Simulation summary

When the band of the Hf-O stretch of O bonded to three Hf and Si (one mode per cell) at the reacting site after the step O-H* + Si(nPr)Cl3 → O-Si(nPr)Cl2* + HCl on hydroxylated monoclinic HfO2(-111), with 2.3 terminal OH and 2.3 bridging OH per nm² (1.3 nm² cell) is calculated with rev-vdW-DF2 (remark: not checked against measurements; the product may have lower forms; less sure, as it couples to atoms that were held), the infrared intensity per cell for polarization perpendicular to the surface is 0.0 km/mol.
When the reaction S-H* + Ti(NMe2)4 → S-Ti(NMe2)3* + HNMe2 (first ligand exchange) on Ge(100)-(2×1) with each dimer carrying SH on one atom and H on the other, SH always on the same side of the row (in-plane supercell area 1.28 nm²) is calculated with r²SCAN+rVV10 (remark: not checked against measurements), the binding energy before reaction (negative if bound) is -0.76 eV, the energy of the separated products relative to the separated reactants is -0.87 eV, the reaction energy from separated reactants to separated products, best site found is -1.14 eV, the reaction energy ΔE, separated reactants → adsorbed products (before desorption) is -1.42 eV and the energy of desorption of the gaseous product is 0.55 eV.
We ran hybrid DFT (HSE06) on an N atom (bonded to 4 Ga at 1.94 to 1.96 Å; 3.2 Å from the defect's centre; 6.1 Å into the GaN from the interface at the N face (000-1) of GaN) at an N vacancy (charge 0; spin moment 1 μB; 6.2 Å into the GaN from the interface at the N face (000-1) of GaN) in a stack of fully strained Al₀.₂₅Ga₀.₇₅N on (0001) GaN (remark: one small model of the interface; the alloy is an ordered stand-in) and found that its q_IAO(N) in the ground state is -0.85 e.
When a missing aluminum atom at the arsenic-terminated core of the 30° Shockley partial in cubic AlAs (F4̄3m, #216) (Burgers vector 1/6⟨112⟩, line along ⟨110⟩, glide plane (111), core structure: glide set, with its core atoms paired along the line, one defect per 16.1 Å of line) is calculated with DFT (r2SCAN), the distance from the dislocation core center to the most stable site, q = -2 is 2.3 angstrom and the excess Voronoi volume, in the undecorated dislocation core, of the lowest-energy site for defect charge -2 is 7.2 %.
We ran DFT (r2SCAN) on the Al-S pair (Al_Si–S_Si) in Si-I (lowest-energy structure taken separately for each charge) and found that its relaxation volume ΔV_rel of the 0 charge state is 4.4 Å³, its lowest (most negative or least positive) strain derivative of the formation energy among defect orientations, (001) biaxial tension, q = 0 is -44 meV/%, its largest (most positive or least negative) strain derivative of the formation energy among defect orientations, (001) biaxial tension, q = 0 is -13 meV/%, its strain derivative of the defect formation energy for uniaxial stress along [110] (tensile strain positive), charge state 0, minimum over defect orientations is -54 meV/% and its strain derivative of the defect formation energy for uniaxial stress along [110] (tensile strain positive), charge state 0, maximum over defect orientations is 13 meV/%.
When an H atom (neighbours Ga at 1.58 Å (which has 3 O); nearest O at 2.70 and 2.71 Å) at an O vacancy holding one H (charge 0; as H on metal; the missing O was bonded to 2 Ga and 1 Zn; nearest metals Ga at 1.7 Å, Ga at 2.0 Å, Zn at 2.1 Å, Zn at 2.5 Å and Zn at 3.4 Å) in amorphous Ga-Zn oxide (Ga:Zn = 1:2) is calculated with HSE06 on r²SCAN geometries (remark: not checked against measurements; a learned potential made the glass; this form is never the stable one in HSE06), the ¹H isotropic hyperfine coupling constant is 72.6 MHz, the smallest-magnitude principal value of the ¹H hyperfine tensor is 65.0 MHz, the principal value of A(¹H) with the second-largest magnitude is 66.6 MHz and the largest-magnitude principal value of the ¹H hyperfine tensor is 86.3 MHz.
When an O atom (bonded to 1 In and 3 Zn; 2.49 Å from the defect) at interstitial H (charge -1; as a hydroxyl; nearest metals Zn at 2.4 Å, Zn at 2.5 Å, Zn at 2.5 Å, Zn at 2.6 Å and In at 3.0 Å) in amorphous In-Zn oxide (In:Zn = 2:1) is calculated with DFT (r2SCAN) (remark: not checked against measurements; a learned potential made the glass; it may ionize in a larger cell; metals trap two of the electrons, and in HSE06 such forms are almost never as stable as charge +1; without the cell's charged background, about 0.2 eV higher per unit of positive charge; with the core hole its sign may differ), the O 1s BE shift (initial state only) vs. mean O BE of the defect-free film is -0.07 eV and the O 1s BE shift (initial state only, same atom, defective minus pristine) is -0.03 eV.
When Hf(NMe2)4* on bare Re(0001) (intact molecule, surface coverage 0.95 nm^-2) is calculated with r²SCAN+rVV10 (remark: this method missed its lab check), the adsorption energy, negative when adsorption is favourable is -3.95 eV.